Compound & Symmetry & Method & Result \\
\hline
monoclinic Rb$_2$Se$_6$U$_2$Zr & C2/m, no. 12 & r2SCAN+rVV10 & net moment 0.5 μB/atom \\
monoclinic Fe$_2$Pt$_4$Rh$_3$ & C2/m, no. 12 & r²SCAN & sizes of spin moments (with spin-orbit coupling, Fe) 3.43 μB; sizes of spin moments (with spin-orbit coupling, Pt) 0.27 μB \\